Computed values

Compound, Case, Theory, Ge-N distance at the transition state (a bond that the reaction forms) [Å], H-In distance at the transition state (a bond that the reaction forms) [Å], Ge-H distance at the transition state (a bond that the reaction breaks) [Å], Lower bound on the transition state's imaginary frequency [cm-1]
clean InN(11-20) surface, "reaction GeH4(g) → GeH3* + H* (dissociative adsorption; GeH3 goes to the N atom and H to the In atom) at two bonded surface atoms (bare In and bare N), 1.40 nm² cell", r²SCAN+rVV10, 2.05, 2.12, 1.71, 227